Calculated properties

ScIn2N3 (scandium indium nitride) (Immm, No. 71) was studied in DFT-HSE06 (remark: doubtful), where its enthalpy of formation equals -0.48 eV per atom. Within mBEEF, Cu2Sb2S5 (C2/m, No. 12) (remark: doubtful: it includes the strain energy of another functional's geometry) is found to have an enthalpy of formation of -0.13 eV per atom. YSc2Hf3N6 (yttrium scandium hafnium nitride) (C2/m, No. 12) was studied in PET-MAD-S 1.6 (machine-learned potential), where its enthalpy of formation equals -2.08 eV per atom. Within DFT-HSE06, Mg2Au4AgAl (R-3m) (remark: doubtful: it includes the strain energy of another functional's geometry) is found to have an enthalpy of formation of -0.44 eV per atom.